With RPBE on rescaled r2SCAN geometries, we obtain for N trapped at a vacancy of Si in pentatitanium trisilicide (Ti<sub>5</sub>Si<sub>3</sub>) in P6<sub>3</sub>/mcm, #193 (relative to the defect-free crystal, N adjacent to 4 Ti, NH<sub>3</sub> as N source and H<sub>2</sub> as by-product, pure Si as reservoir for the removed Si) (remark: not checked against measurements; a site further from the vacancy may bind it more) an E<sub>sol</sub> (no ZPE) of 2.35 eV and an impurity solution energy after r2SCAN zero-point correction of 1.90 eV.
With DFT-r2SCAN, we obtain for a Pd substitutional on C in hafnium(IV) carbide (HfC) in Fm-3m, #225 (rich limits from the elemental reference phases or the onset of spontaneous vacancy formation, neglecting secondary compound phases) (remark: not checked against measurements) a solution energy of Pd under Hf-rich conditions, relative to bulk Pd of 2.65 eV and a solution energy of Pd under C-rich conditions, relative to bulk Pd of 4.09 eV.